Calculated properties

Within DFT-PBEsol, LiLu4AlS8 (F-43m) (on the lattice of LiLu4AlSe8) is found to have a calculated minimum direct band gap of 1.218 eV.